When Al-doped rutile TiO2 with 2 Al replacing Ti and 1 O vacancy per 8 formula units (most energetically favorable configuration examined, (101) film with +2% biaxial misfit strain, symmetry P1, ideal rutile parent-cell axes) is calculated with DFT-LDA (remark: the same calculation in r2SCAN+rVV10 missed its lab check; r2SCAN+rVV10 missed a lab check of how strain shifts anatase's soft mode; undoped rutile TiO2 comes out much too soft), the frequency of the a-polarised soft phonon is 266 cm^-1, the b-axis soft-mode frequency is 254 cm^-1, the soft TO mode frequency for E ∥ c is 131 cm^-1, the Δε_soft/ε_ion along a is 0.13, the ratio of the soft-mode dielectric strength to the ionic permittivity along b is 0.21 and the ratio of the soft-mode dielectric strength to the ionic permittivity along c is 0.46.